DFT results

- monoclinic SrB2O4 in #15: r2SCAN+rVV10 compression modulus 78 GPa
- trigonal BaIn4Sb4 in #164: GGA-PBE formation energy -0.32 eV atom⁻¹
- orthorhombic Ti2TcSi6 in #21: r²SCAN compression modulus 175 GPa
- cubic LuOF in #216: HSE06 computed band gap Eg 7.21 eV
- PbCdF6 in R-3: r2SCAN+rVV10 formation energy -2.16 eV atom⁻¹
- rhombohedral LiMg2IO6 in #146: GGA-PBE mean atomic volume 11.2 Å^3/atom
- orthorhombic Li7Rh5Ir2B4 in #38: r²SCAN density 7.39 g/cc, E_hull (compound itself excluded from the hull) 44 meV atom⁻¹, atomization energy per atom 4.73 eV atom⁻¹, electronic density of states at the Fermi level N(EF) 0.29 per eV per atom
- hexagonal CaBeSi in #194: r²SCAN compression modulus 66 GPa
- cubic Cd3Co3Fe2O12 in #230: r2SCAN+U formation energy -1.12 eV atom⁻¹
- monoclinic RbBr7 in #8: r2SCAN+rVV10 density 3.72 g/cc, atomization energy per atom 1.90 eV atom⁻¹
- rhombohedral CsIrO2 in #166: r2SCAN+rVV10 formation energy -1.02 eV atom⁻¹
- orthorhombic MnCl2 in #58: r2SCAN+U mean atomic volume 22.8 Å^3/atom